Simulation summary

amorphous Si2N2O surface terminated with 1.7 NH2, 3.4 OH and 3.4 NH groups per nm², band of the Si-O stretch of OH bonded to Si (the higher in wavenumber of 2 such; 3 modes per cell), in-plane cell area of 1.2 nm² by PBEsol (remark: not checked against measurements; one small patch, and a learned potential made the glass) -> integrated IR absorption intensity per cell, polarised along the surface normal 130 km/mol
amorphous Ga-Zn oxide (Ga:Zn = 1:5), O atom (bonded to 4 Zn; 2.80 Å from the defect) at an O vacancy with one H 2.4 Å away (charge -1; as H on metal; the missing O was bonded to 4 Zn; the metals nearest to the vacant site are Zn at 1.6 Å, Zn at 1.6 Å, Zn at 1.8 Å, Zn at 2.3 Å and Zn at 3.2 Å) by r2SCAN (remark: such values missed their lab check; a learned potential made the glass; the structure isn't a minimum in HSE06; it may ionize in a larger cell; metals trap two of the electrons, and in HSE06 such forms are almost never as stable as charge +1) -> ¹⁷O quadrupole coupling constant (C_Q) -2.29 MHz, quadrupolar asymmetry 0.52